First-principles data

A Sr substitutional on K (Sr_K) in CoK2S2 [Ibam] (1 of 12 replaced) was studied in DFT-r2SCAN (remark: not the ground state), where its total magnetic moment per cell equals 17 μB and its highest spin magnetic moment among all atomic sites equals 2.411 μB.
A P substitutional on Cu (P_Cu) in delafossite AlCuO2 [R-3m] (1 of 13 replaced) was studied in DFT-r2SCAN, where its total magnetic moment per cell equals 2 μB and its highest spin magnetic moment among all atomic sites equals 0.330 μB.